{"compound": "In-Ga-Zn oxide (amorphous, 4:2:3 metal atomic ratio)", "system": "O atom (bonded to 1 In, 1 Ga and 2 Zn; 3.08 Å from the defect) at interstitial H (charge -1; as a hydroxyl; nearest metals Ga at 2.4 Å, Zn at 2.6 Å, Zn at 2.8 Å, In at 2.9 Å and Ga at 3.0 Å)", "method": "LAK on r2SCAN geometries", "remark": "such values missed their lab check; a learned potential made the glass; metals trap two of the electrons, and in HSE06 such forms are almost never as stable as charge +1; the sign means little, as η is near 1", "C_Q (e²qQ/h) of ¹⁷O [MHz]": -2.01}
{"compound": "hydroxyl-covered MgO(111) with a starting bridging OH coverage of 13.1 nm⁻², after HF adsorption to 8.7 nm⁻²", "system": "surface area of 0.92 nm² per cell", "method": "r2SCAN+rVV10", "remark": "a rebuilt layer, which a real surface needn't reach", "number of cleaved back bonds in the supercell": 24}
{"compound": "unsupported (111) nanosheet of 8 cation layers taken from the cubic P-43m polymorph of HfO2", "system": "bare surfaces, constrained to its original symmetry", "method": "r2SCAN+rVV10", "remark": "not checked against measurements; keeps its phase only while its symmetry is held", "surface stress fxx (x along the 7.16 Å cell edge, tensile > 0) [N/m]": 5.87, "transverse surface stress (90° to the 7.16 Å cell axis, tensile > 0) [N/m]": 5.86, "magnitude of the surface stress fxy (x along the 7.16 Å cell edge) [N/m]": 0.01}
{"compound": "MoO2Br2* + Al* → MoO2Br* + AlBr* step on the (321) surface of Mo", "method": "harmonic transition-state theory on rev-vdW-DF2", "remark": "this method missed its lab check on barriers; the barrier may be too low, as DFT didn't follow the whole path", "log10 of the forward reaction rate per site in s⁻¹ at unit coverages and 200 °C": 6.0, "log10 of the forward reaction rate per site in s⁻¹ at unit coverages and 300 °C": 7.2, "log10 of the forward reaction rate per site in s⁻¹ at unit coverages and 400 °C": 8.1, "log10 of the reverse rate constant in s⁻¹ at 300 °C, per site at unit coverages": 5.5}
{"compound": "non-crystalline InGaZnO4 formed by cooling at 270 kelvin per picosecond", "system": "Zn atom (bonded to 5 O at 1.97 to 2.10 Å), pristine structure from quench run 4", "method": "HSE06 on r2SCAN geometries", "remark": "such values missed their lab check; a learned potential made the glass", "QCC C_Q for Zn-67 [MHz]": -7.1}
{"compound": "dried amorphous SiO2, with strained, exposed Si and 1.4 free OH per nm²", "system": "inhibitor layer of aniline (bound by aniline → C6H6N* + H*, opening a bond of the surface), 1.45 nm² cell, 0.7 molecules per nm²", "method": "r2SCAN+rVV10", "remark": "one patch of a glass that a learned potential made; sensitive to the site; the slab has a lower form", "average length of the N–Si bonds anchoring the molecules to the surface [Å]": 1.70, "mean Bader (QTAIM) charge of a molecule's largest adsorbed fragment [e]": -0.77, "inhibitor-induced change in the dipole moment of the cell, relative to the uninhibited surface, positive if its positive end points away from the surface [e Å]": 0.13}
{"compound": "Ir(211) bearing an acac adlayer", "system": "1.82 nm² cell, acac: acetylacetonate", "method": "RPBE//rev-vdW-DF2", "remark": "not checked against measurements", "integral formation energy per adsorbate at 0.5 nm⁻² coverage, vs. CH4(g), H2O(g) and H2(g) [eV]": 5.27, "integral formation energy per adsorbate at 1.1 nm⁻² coverage, vs. CH4(g), H2O(g) and H2(g) [eV]": 5.30, "integral formation energy per adsorbate at 1.6 nm⁻² coverage, vs. CH4(g), H2O(g) and H2(g) [eV]": 5.61, "integral formation energy per adsorbate at 2.2 nm⁻² coverage, vs. CH4(g), H2O(g) and H2(g) [eV]": 5.68, "integral formation energy per adsorbate at 2.7 nm⁻² coverage, vs. CH4(g), H2O(g) and H2(g) [eV]": 6.02, "integral formation energy per adsorbate at 4.4 nm⁻² coverage, vs. CH4(g), H2O(g) and H2(g) [eV]": 7.08}
{"compound": "Al2CuMg", "space_group": "Cmcm", "system": "(101) top surface, current along [10-1], single crystal with fully diffuse surfaces", "method": "r2SCAN + a Boltzmann size-effect model", "remark": "not checked against measurements; its bulk resistivity comes from a calculation that missed its lab check", "resistivity at 295 K for a film thickness of 5 nm [μΩ·cm]": 19.1, "resistivity at 295 K for a film thickness of 10 nm [μΩ·cm]": 12.4, "resistivity at 295 K for a film thickness of 20 nm [μΩ·cm]": 8.76}
{"compound": "Si(100)-(2×1), with one H on each dimer atom", "system": "ethanol adsorbed, 1.18 nm² cell", "method": "transition-state theory on r2SCAN+rVV10", "remark": "not checked against measurements", "log10 k_des (k_des in s⁻¹) for desorption of the intact molecule at 150 °C": 12.8}
{"compound": "zinc-blende BP", "system": "S dopant on a P site (SP), charge state +1, free-carrier scattering neglected", "method": "HSE06 (partly with r2SCAN force constants) + T-matrix and Boltzmann transport", "remark": "the same calculation in r2SCAN missed its lab check on dopants that give free carriers", "lattice contribution to the thermal conductivity at 300 K with 1 × 10¹⁷ defects per cm³ [W m⁻¹ K⁻¹]": 536, "κph (T = 300 K, n_def = 1 × 10¹⁸ cm⁻³) [W m⁻¹ K⁻¹]": 535, "lattice thermal conductivity (LTC) with 1 × 10^19 defects/cm^3 at T = 300 K [W m⁻¹ K⁻¹]": 533, "κL at 300 K with 1 × 10²⁰ defects/cm³ [W m⁻¹ K⁻¹]": 511, "phonon thermal conductivity at 300 K and a defect density of 1 × 10²¹ cm⁻³ [W m⁻¹ K⁻¹]": 388}
{"compound": "In-Ga-Zn oxide (amorphous, 1:3:2 metal atomic ratio)", "system": "Ga atom (bonded to 4 O; 3.64 Å from the defect) at interstitial H (charge -1; as a hydroxyl; nearest metals Ga at 2.5 Å, Zn at 2.5 Å, Ga at 2.6 Å, In at 3.0 Å and Zn at 3.4 Å)", "method": "LAK on r2SCAN geometries", "remark": "such values missed their lab check; a learned potential made the glass; metals trap two of the electrons, and in HSE06 such forms are almost never as stable as charge +1", "⁷¹Ga quadrupolar coupling constant C_Q [MHz]": 15.3}
{"compound": "4H-SiC", "space_group": "P63mc", "system": "interstitial H next to interstitial H, 4H polytype, charge -1, spin 1/2, about C1 symmetry, nucleus: C with 4 Si at 1.86 to 1.90 Å and 1 H at 2.00 Å, 2.0 Å from the atom with the most spin", "method": "DD-PBE0 on HSE06 geometries", "remark": "this charge is never the stable one", "¹³C isotropic hyperfine parameter a_iso [MHz]": 21.1, "¹³C anisotropic hyperfine parameter b (A∥ = a + 2b) [MHz]": 6.21, "spin density integrated over the atom's Voronoi cell [electrons]": 0.057}
{"compound": "H2O adsorbed on the clean TaC(100) surface", "system": "molecular adsorption, coverage 0.78 nm⁻²", "method": "r2SCAN+rVV10", "net charge of the adsorbed species by Bader partitioning [e]": 0.01, "Φ(with adsorbate) − Φ(without adsorbate) [eV]": -0.31}
{"compound": "dissociative attachment process e + VF3 → F⁻ + VF2 in the gas phase", "method": "ωB97M-V//ωB97X-D3(BJ)", "remark": "not checked against measurements", "thermochemical threshold Eth(0 K) [eV]": 1.80}
{"compound": "interstitial O in amorphous In-Ga-Zn-O with an In:Ga:Zn atomic ratio of 5:1:3", "system": "at a site where it rests at charge 0 as a peroxide ion, with O bonded to Zn at 2.02 Å, Zn at 2.10 Å, In at 2.23 Å, and O bonded to Zn at 2.00 Å, In at 2.31 Å, Fermi level at the conduction band minimum, against ½O2", "method": "DD-PBE0", "remark": "a learned potential made the glass; not checked against measurements, and a related check on crystals missed; one site in one model", "E^f (q = 0) [eV]": 0.68, "E^f (q = -2) [eV]": -1.67}
{"compound": "ZnF2(110) with one added ZnF2 unit", "system": "reaction Zn* + 2 F* + Hhfac(g) → ZnF(hfac)(g) + HF(g) at the added Zn atom (originally bonded to 5 F), 1.65 nm² cell", "method": "HSE06-D3(BJ)//r2SCAN+rVV10", "remark": "r2SCAN+rVV10 missed its lab check on which materials etch", "overall reaction energy per removed atom [eV]": 1.63}
{"compound": "body-centered cubic Ta", "system": "Mn at a substitutional site (MnTa)", "method": "DFT (PBEsol)", "remark": "this method missed its lab check", "defect relaxation volume [Å^3]": -7.3, "formation energy sensitivity to equibiaxial tensile strain in the (110) plane, ∂E_form/∂ε [meV/%]": 90, "dE_f/dε (uniaxial stress ∥ [100], tensile ε > 0) [meV/%]": 25}
{"compound": "dissociative electron attachment to gas-phase SiHClI yielding SiHI⁻ + Cl", "method": "r2SCAN-D4//ωB97X-D3(BJ)", "remark": "not checked against measurements", "thermochemical threshold Eth(0 K) [eV]": 1.94}
{"compound": "clean (0001) surface of ruthenium", "system": "reaction HfCp(OMe)3 → C8H13HfO3* + H* (by C-H scission; HfCp(OMe)3 = (cyclopentadienyl)trimethoxohafnium) at a full inhibitor layer of bis(dimethylamino)dimethylsilane (bound by SiMe2(NMe2)2 → SiC6H17N2* + ½ H2; 1.9 per nm²), 10 Pa gas pressure, 1.57 nm² cell", "method": "transition-state theory on optB88-vdW//r2SCAN+rVV10", "remark": "not checked against measurements; an unconfirmed saddle; with estimated vibrations", "Arrhenius parameter Ea for the rate constant from the adsorbed state at 250 °C [eV]": 0.97, "log10 of the surface reaction rate constant relative to the adsorbed state, k in s⁻¹, T = 250 °C": -1.0, "base-10 logarithm of the reverse rate coefficient in s⁻¹ at 250 °C": 8.3, "log10 of the reactive uptake coefficient at 250 °C": -11.7}
{"compound": "Li2RhIn", "space_group": "F-43m", "system": "r2SCAN structure", "method": "HSE06 + Boltzmann transport with a constant mean free path", "remark": "not checked against measurements", "orbital contribution to the transverse MR ratio (3-axis avg., B·λ = 100 T·nm) [%]": 0.65, "orbital contribution to the transverse MR ratio (3-axis avg., B·λ = 1000 T·nm) [%]": 22, "relative resistivity change from orbital motion in a longitudinal magnetic field, averaged over three axes at Bℓ = 100 T nm [%]": 0.22, "relative resistivity change from orbital motion in a longitudinal magnetic field, averaged over three axes at Bℓ = 1000 T nm [%]": 5.3}
{"compound": "gas-phase reaction CoCp(vtms)(CO) → CoCp(vtms) + CO", "system": "vtms: vinyltrimethylsilane", "method": "PBE0-D3(BJ)", "remark": "this method missed its lab check; the functionals disagree widely", "reaction enthalpy for bond cleavage at 298 K [kJ mol⁻¹]": 100.2, "reaction entropy at a temperature of 298 K and a pressure of 1 bar [J/(mol K)]": 179}
{"compound": "gas-phase dissociation Rh(MeCp)(CO)2 → Rh(MeCp)(CO) + CO", "method": "r2SCAN-D4//ωB97X-D3(BJ)", "remark": "not checked against measurements; a ground state's spin is unsure", "BDE(0 K) [eV]": 2.56}
{"compound": "native copper oxide modeled as Cu2O(100) with 5.6 bridging OH nm⁻²", "system": "reaction O-H* + Ru(acac)2(CO)2 → O-Ru(acac)(CO)2* + Hacac (Ru(acac)2(CO)2 = bis(acetylacetonato)dicarbonylruthenium), 10 Pa gas pressure, 1.43 nm² cell", "method": "transition-state theory on HSE06-D3(BJ)//r2SCAN+rVV10", "remark": "r2SCAN+rVV10 missed its lab check on sticking probabilities; a higher saddle may lie on the way; an unconfirmed saddle; from a constrained structure, not a true saddle", "Arrhenius parameter Ea for the rate constant from the adsorbed state at 250 °C [eV]": 1.06, "log10 of the surface reaction rate constant relative to the adsorbed state, k in s⁻¹, T = 250 °C": 1.3, "base-10 logarithm of the reverse rate coefficient in s⁻¹ at 250 °C": 6.1, "log10 of the reactive uptake coefficient at 250 °C": -7.5}
{"compound": "interstitial vanadium inside the layer in free-standing monolayer 2H-WS2", "method": "r2SCAN+rVV10 with spin–orbit coupling", "remark": "the same atoms are lower as another defect; such values missed their lab check", "donor level (1+/0) above Ev [eV]": -0.02, "donor level (1+/0) below Ec [eV]": 1.74, "position of the +1/0 defect transition level relative to E_vac [eV]": -5.75, "acceptor level (0/1-) above Ev [eV]": 0.95, "acceptor level (0/1-) below Ec [eV]": 0.76, "position of the 0/-1 defect transition level relative to E_vac [eV]": -4.77}
{"compound": "gas-phase dissociative electron attachment e⁻ + B(allyl)Cl2 → BCl2 + allyl⁻", "method": "ωB97M-V//ωB97X-D3(BJ)", "remark": "not checked against measurements", "thermochemical threshold Eth(0 K) [eV]": 3.40}
{"compound": "CF3COOH adsorbed on bare α-MoO3(010)", "system": "coverage 0.77 per nm², intact", "method": "HSE06-D3//r2SCAN+rVV10", "remark": "not checked against measurements", "adsorption energy (negative if bound) [eV]": -0.40}
{"compound": "C2H6 adsorbed on the Co/Si-terminated CoSi2(110) surface", "method": "detailed balance with unit sticking on optB88-vdW//rev-vdW-DF2", "remark": "the same calculation in rev-vdW-DF2 missed its lab check on binding energies", "log10 k_des(200 °C) in s⁻¹": 11.1, "log10 k_des(300 °C) in s⁻¹": 11.5, "log10 k_des(400 °C) in s⁻¹": 11.8}
{"compound": "gas-phase dissociative electron attachment e⁻ + HfEt(NMe2) → HfEt + NMe2⁻", "method": "CCSD(T)//ωB97X-D3(BJ)", "remark": "not checked against measurements; the spin-orbit correction may lower a closed shell slightly too much", "thermochemical threshold Eth(0 K) [eV]": 3.62}
{"compound": "Ce-substituted Hf0.5Zr0.5O2 (monoclinic, P21/c) with a Ce cation fraction of 6.25%", "system": "in-plane cell vectors of the polar phase's (111) plane scaled by +2% biaxial strain, own orientation of lowest energy, one special quasi-random Hf15Zr15Ce2O64 cell", "method": "r2SCAN+rVV10", "remark": "not checked against measurements", "energy relative to the polar orthorhombic Pca2_1 film [meV per formula unit]": -6.1}
{"compound": "AlNi", "space_group": "Pm-3m", "system": "aluminum-on-nickel-site plus nickel monovacancy pair", "method": "RPBE + transition-state theory with r2SCAN vibrations", "remark": "the same calculation in r2SCAN missed its lab check on diffusion in compounds", "log10 Dd (Dd in cm²/s, diffusivity of the defect itself, T = 300 °C)": -20.4}
{"compound": "ZrAl3", "space_group": "I4/mmm", "system": "Cl interstitial (Cl_i), Strukturbericht D0_23", "method": "PBEsol + defect scattering theory", "remark": "not checked against measurements; a host atom left its site as it relaxed", "direction-averaged residual resistivity per atomic percent in the dilute limit [μΩ cm per at.%]": 45.0}
{"compound": "oxygen-vacancy–hydrogen complex near the interface of an amorphous HfO2 film on amorphous InGaZn4O7", "system": "depth in a-InGaZn4O7 = 1.8 Å, relative to interface 1", "method": "hybrid DFT (HSE06)", "remark": "one site in one model; shallow levels aren't counted; the passivant doesn't stay bonded at the defect", "q for E_VBM ≤ EF ≤ E_CBM in a-InGaZn4O7 [e]": 3}